Simulation summary

[LAK on r²SCAN geometries] amorphous InGaZnO4, Ga atom (bonded to 4 O at 1.80 to 1.87 Å), defect-free, quenched sample 3 (remark: such values missed their lab check; a learned potential made the glass): ⁷¹Ga quadrupole coupling constant (C_Q) = 16.5 MHz